| crystal | space group | method | remark | E_f [eV atom⁻¹] |
|---|---|---|---|---|
| MgHg₆Te₇ | R3m, no. 160 | vdW-DF2 | doubtful: it includes the strain energy of another functional's geometry | -0.17 |
| LiIn₃As₂S₂ | P4̄m2, no. 115 | r2SCAN | - | -0.74 |
| In2Ga2NSb3 | R-3m | PBEsol | - | 0.20 |
| Al₂CoCu₂ | I4/mmm, no. 139 | r2SCAN | - | -0.37 |
| Na3TaSeTe3 | R3m | PBEsol | - | -0.65 |
| Mg₂HgBeTe₄ | P3m1, no. 156 | WC | - | -0.47 |
| InAl2Ga2Sb3As2 | Cm | PBEsol | - | -0.17 |
| HgGaC4N4S4 | I-4 | WC | doubtful: it includes the strain energy of another functional's geometry | 0.22 |